SnGe$_{3}$SSe$_{3}$ in Pm (under 4 GPa pressure) was studied in HSE06, where its calculated direct gap E$_{g}$,dir equals 1.210 eV.